DFT results

r²SCAN+rVV10 predicts that a (001)-oriented surface of Ce₃Al₂I₂ (cerium aluminum iodide) (C2/m, monoclinic) (outermost layer I, subsurface I and Ce) has a surface energy of 0.3 J/m2.

DFT (r2SCAN) predicts that a (101̄0)-oriented surface of IrF₃ (iridium fluoride) (R3̄c, rhombohedral) (outermost layer IrF₃, subsurface IrF₃) has a surface energy of 1.6 J/m2.

DFT (r2SCAN) predicts that a (011)-oriented surface of intermetallic IrIn₃ (Pnma, orthorhombic) (outermost layer In, subsurface In and Ir) has a surface energy of 0.8 J/m2.

DFT (r2SCAN) predicts that a (110)-oriented surface of spinel MnSc₂Se₄ (outermost layer a half-occupied layer of Se, subsurface a half-occupied layer of Sc, a half-occupied layer of Se and MnScSe₂) has a surface energy of 0.8 J/m2.